We ran r2SCAN+U+rVV10 on RbVWCl₆ (Cm) and found that its maximum local magnetic moment is 2.51 Bohr magnetons and its saturation magnetisation μ_0M_s is 0.27 T.
When double perovskite Sr₂LuBiO₆ is calculated with r2SCAN, the volume per atom is 15 Å3/atom.
When Al(OH)F₂ (Cc) is calculated with r2SCAN, the net spin moment is 0.0 μB per atom.
When CrRuO₄ (I4₁md) is calculated with r2SCAN, the volume per atom is 10 Å3/atom.
We ran r2SCAN+rVV10 on RbLiAu₂S₂ (Cmme) and found that its D_calc is 6.62 g/cm³, its decomposition energy ΔE_d (compound minus competing phases) is 75 meV/atom and its cohesive energy per atom is 3.46 eV atom⁻¹.
We ran r2SCAN on Pb₂TiReO₆ (C2/m) and found that its D_calc is 9.91 g/cm³, its cohesive energy per atom is 5.45 eV atom⁻¹ and its DOS(E_F) is 0.047 per eV per atom.
When LiCaC₂N (Cm) is calculated with PBEsol, the ΔE_f is -0.5 eV atom⁻¹.
We ran PBE on MgBe₂B₂N₄ (P4/m) and found that its D_calc is 3.11 g/cm³, its decomposition energy ΔE_d (compound minus competing phases) is 316 meV/atom and its cohesive energy per atom is 5.54 eV atom⁻¹.
When NiMnTeO6 (P42nm) is calculated with a test of r2SCAN+U's magnetic order (no splitting calculated), the mean AM spin splitting at the HSE06 level is 0.000 eV.
We ran r2SCAN on MnTcO₃ (R3̄) and found that its self-consistent anisotropy field B_a at the r2SCAN level is 7.4 T, its dimensionless magnetic hardness calculated self-consistently with r²SCAN is 3.00, its upper bound on (BH)_max from self-consistent r2SCAN is 34 kJ/m³ and its r2SCAN saturation magnetization μ_0M_s is 0.41 T.
When Na3MgNbO5 (P2/c) is calculated with r2SCAN, the volume per atom is 11 Å3/atom.
When NaFe₂F₆ (P312) (double counting: following, kelvin: 600) is calculated with PBEsol+DMFT at 600 K, paramagnetic (remark: probably too wide), the charge gap of the paramagnetic DMFT solution is 5.2 eV.
We ran r2SCAN on GdWB₂ (Pmmn) and found that its ΔE_f is -0.4 eV atom⁻¹.
We ran r2SCAN+U on CoSbOF₅ (P2/c) and found that its D_calc is 4.69 g/cm³ and its decomposition energy ΔE_d (compound minus competing phases) is 5 meV/atom.
We ran RPBE on LaRu3B2 (P6/mmm) (compare: mixture) and found that its bandgap computed using the RPBE functional is 0.00 eV.
When MgMnPd₂Te₂ (P4̄m2) is calculated with r2SCAN, the bulk modulus K is 86 GPa.